DFT results

We ran r2SCAN on cubic Ba$_2$BiAlO$_6$ (Fm$\bar{3}$m, #225) (element: O) and found that its energy of a vacancy of O in a face is 0.27 eV.

We ran r²SCAN+U on Bi2NiO6 (P42/mnm) (element: O) and found that its energy of a vacancy of O in a face is -0.21 eV.

When orthorhombic Co$_3$Mn$_2$O$_8$ (Imm2, #44) (element: O) is calculated with r²SCAN+U, the energy of a vacancy of O in a face is 2.36 eV.

When monoclinic La$_2$MgMoO$_6$ (P2$_1$/c, #14) (element: O) is calculated with r²SCAN+U, the energy of a vacancy of O in a face is 4.14 eV.

We ran r²SCAN+U on Y2Mo2O7 (I41/a) (element: O) and found that its energy of a vacancy of O in a face is 3.66 eV.